Simulation summary

According to PET-OMAD-S (machine-learned potential), WB2 in R-3m has a c44 of 237.8 GPa, a Poisson's ratio ν_H in the Hill approximation of 0.214, a v_L (polycrystal) of 6.933 km/s, a transverse acoustic velocity v_T in polycrystalline form of 4.182 km/s and a Debye characteristic temperature from elastic data of 652.0 K.
According to PET-OMat-S (machine-learned potential), Y3PtZn3Si2 in No. 189 has a c44 of 69.64 GPa, a Poisson's ratio ν_H in the Hill approximation of 0.249, a v_L (polycrystal) of 4.855 km/s, a transverse acoustic velocity v_T in polycrystalline form of 2.807 km/s and a Debye characteristic temperature from elastic data of 345.1 K.
According to PBEsol, chalcopyrite BeSiAs2 has a c44 of 71.41 GPa, a highest zone-center phonon frequency of the computed cell of 558.6 cm^-1, a Poisson's ratio ν_H in the Hill approximation of 0.213, a v_L (polycrystal) of 6.226 km/s, a transverse acoustic velocity v_T in polycrystalline form of 3.759 km/s and a Debye characteristic temperature from elastic data of 465.1 K.
At the PET-MAD-S 1.6 (machine-learned potential) level, MgLa2Zn3Al4 in No. 115 shows a c44 of 52.40 GPa, a Poisson's ratio ν_H in the Hill approximation of 0.262, a v_L (polycrystal) of 4.906 km/s, a transverse acoustic velocity v_T in polycrystalline form of 2.785 km/s and a Debye characteristic temperature from elastic data of 336.8 K.